Task: estimate the hybrid DFT (HSE06) result for a Cl-for-Se substitution (site 3 of 3) in a sheet of ordered InSe0.75S0.25 (1/12 substitution).
Answer: calculated largest gap near EF 2.171 eV and calculated energy of the lowest unoccupied state relative to the highest occupied state 0.000 eV

Q: What does hybrid DFT (HSE06) give for a (100)-oriented surface of CdK2SiTe4 [I-42m] (t_film = 4.2 Å)?
A: The calculated minimum direct band gap is 2.747 eV.

Task: estimate the HISS result for a neutral missing Fe atom in CrFe2O5 [C2/c] (supercell size: 48 atoms) (remark: doubtful: the cells may be in different spin or electronic states, so their differences needn't come from the stated change).
Answer: net magnetic moment of the simulation cell (spin only) 2 μB and maximum spin magnetic moment on a single atom 2.574 μB

Task: estimate the TM result for NiCu5Se8 [F-43m].
Answer: DOS within ~0.4 eV of EF 0.793 states/eV per atom

Task: estimate the r2SCAN+SOC result for PtZr4Si [P4/mcc].
Answer: volume per atom 19.9 Å3/atom

Task: estimate the DFT-PBEsol result for Sn4Mo3ReW4 [Amm2].
Answer: bulk modulus B0 169 GPa

Q: What does DFT (r2SCAN) give for Y3La2 [R-3m]?
A: The unit-cell edge length a is 3.674 angstrom, the c is 44.39 angstrom, the ρ_calc is 5.226 g cm⁻³, the average nearest-neighbour interatomic distance is 3.614 angstrom and the shortest interatomic distance d_min is 3.572 angstrom.

Q: What does r2SCAN+D3(BJ) give for a Cu-for-In substitution in Bi2Te3-type indium sesquitelluride [R-3m] (1/14 substitution)?
A: The substitutional energy is 1.68 eV.

Task: estimate the DFT (r2SCAN) result for a neutral Sb-on-Sn antisite (next to 11 Ag and 1 Cu) in Sn3CuAg11Sb [Pmm2] (32-site supercell, all Δμ = 0 relative to the elemental phases).
Answer: E_form 0.09 eV

Q: What does r2SCAN+SOC give for Ag2ClF2 [Fddd]?
A: The DOS within ~0.4 eV of EF is 0.499 states/eV per atom.

Q: What does hybrid DFT (HSE06) give for TiTl2FCl4 [P4/mmm]?
A: The calculated energy of the lowest unoccupied state relative to the highest occupied state is 2.239 eV and the maximum spin magnetic moment on a single atom is 0.754 μB.

Q: What does hybrid DFT (HSE06) give for Al5Ba5P [P-6m2]?
A: The DOS within ~0.4 eV of EF is 0.291 states/eV per atom.

Task: estimate the hybrid DFT (HSE06) result for a (110)-oriented film of IrSr2 (thickness ≈ 8 Å, Rh substituted for the outermost Ir).
Answer: DOS within ~0.2 eV of EF 0.656 states/eV per atom

Q: What does DFT (r2SCAN) give for a neutral H interstitial in Ti3IrO [I4/mcm] (30-atom cell, from the pure elements)?
A: The E_form is 0.04 eV.

Q: What does DFT (r2SCAN) give for Hf substituting for Zr in Zr6C2N [P-31m] (1 in 18) (remark: doubtful: the cells may differ in a second way, such as a distortion that only some of them made, so their differences needn't come from the stated change)?
A: The substitutional energy is -0.08 eV.

Q: What does DFT (r2SCAN) give for Hf substituting for Sc in ScNbAs [P4/nmm] (1 in 8)?
A: The unit-cell edge length a is 3.848 angstrom, the c is 7.448 angstrom, the mean dopant–neighbour distance over the 5 closest atoms is 2.803 angstrom and the ΔV_atom/V_atom is -0.425 %.